Formula, Symmetry, Functional, Remark, Enthalpy of formation [eV atom⁻¹]
Cu3Nb2O8 (copper niobium oxide), "P-1, #2", r2SCAN meta-GGA, not the ground state, -1.88
GaO (gallium oxide), "F-43m, #216", WC, -, -1.10
Pt-Cu-Li compound Pt2CuLi, "Pmmm, #47", DFT-LDA, doubtful: it includes the strain energy of another functional's geometry, -0.25
SbGaPAs, R3m, GGA-PBEsol, -, 0.06
Li4SrAs2 (lithium strontium arsenide), "R-3m, #166", HSE06 hybrid DFT, -, -0.97
BaNNbO2, "P4mm, #99", HSE06 hybrid DFT, -, -2.41
HfTi4ZrN6 (hafnium titanium zirconium nitride), "P4/mmm, #123", optB88-vdW, doubtful: it includes the strain energy of another functional's geometry, -2.02
In3Ga2AlN6, P3m1, DFT-LDA, -, -0.58
GaInAsSb, P3m1, PBEsol+D3(BJ), doubtful: it includes the strain energy of another functional's geometry, -0.07
InSnTe3, P-31m, HSE06+D3(BJ), -, -0.23
ordered K2Sr2As0.5P0.5Bi, "I4mm, #107", GGA-PBEsol, -, -0.69
ordered Mg0.25Cd0.25Hg0.25Zn0.25Se, "Pm, #6", GGA-PBEsol, -, -0.65
Ag2GeSeTe2, "Cmc21, #36", GGA-PBEsol, -, -0.05
ScHf3Ta2, P-62m, r2SCAN meta-GGA, -, 0.15
Y-Zn-Al compound Y2ZnAl, "Imm2, #44", GGA-PBEsol, -, -0.34
ordered Zr0.5Ti0.5MoSi2, "Pm, #6", r²SCAN+rVV10, doubtful: it includes the strain energy of another functional's geometry, -0.54
W-Mo-Ag-Al compound WMoAgAl9, "P312, #149", HSE06 hybrid DFT, doubtful: it includes the strain energy of another functional's geometry, -0.10
AsCsGaH, "P3m1, #156", r2SCAN meta-GGA, -, -0.47
SrMgSi, Pnma, DFT-LDA, -, -0.46
Hf-Ta-W compound HfTaW4, "Cmmm, #65", GGA-PBEsol, -, -0.05
ordered Rb2Se0.5Te0.5, "P4/mmm, #123", r2SCAN meta-GGA, -, -1.23
TiNbSi, I4mm, r²SCAN+SOC, doubtful: it includes the strain energy of another functional's geometry, -0.46
Mg2ZnCdHf2O8, Imm2, r2SCAN meta-GGA, -, -2.83
CHfNNb, "R3m, #160", r2SCAN meta-GGA, -, -1.27